## Cd2HgO3 [Imm2], (010) surface, 16.2 Å film
HSE06 results
computed direct band gap: 0.776 eV

## BeCdSe2 [Pmc21], (010) surface, 20.9 Å film
PBEsol+D3 results
computed direct band gap: 1.587 eV

## Pb5CdS6 [C2/m], (010) surface, 18.5 Å film
BEEF-vdW results
computed direct band gap: 0.843 eV

## KNa2P [Fm-3m], (110) surface, 12.7 Å film
HSE12s results
computed direct band gap: 0.861 eV

## SrMgGe [#62], (001) surface plane, t_film = 4.2 Å
r2SCAN results
computed direct band gap: 0.516 eV

## SnZnSe₂ [#186]
r²SCAN-L results
computed direct band gap: 0.908 eV

## Rb₂AgAuH₆ [#139]
HISS results
computed direct band gap: 3.552 eV
directional harmonic mean hole mass ⟨1/mh*⟩⁻¹: 0.469 m_e

## Ca₂PN₃ [#64], (001) surface plane, t_film = 16.8 Å
HSE06 results
computed direct band gap: 3.488 eV

## Li2O [P42/mnm], (001) surface, 4.6 Å film
evGW0@r²SCAN results
remark: doubtful
computed direct band gap: 6.069 eV

## niobyl arsenate [#85], (100) surface plane, t_film = 9.9 Å
HSE12+SOC results
computed direct band gap: 4.535 eV

## NbS2H [R3m]
r²SCAN+D3(BJ) results
computed direct band gap: 2.330 eV

## Ge2Si [C2]
SG4 results
computed direct band gap: 0.716 eV